Calculated properties

| Crystal | Method | Remark | Result |
|---|---|---|---|
| a-Al2O3/ML molybdenum disulfide stack | r²SCAN with hybrid band edges | a learned potential made the glass; this method failed its lab check | conduction band offset (barrier for electrons) 2.238 eV; valence band offset (barrier for holes) 2.924 eV |
| bilayer TaSe2Br2 | r²SCAN+rVV10 | this method failed a lab check: work of separation | ideal work of separation 0.238 J m⁻² |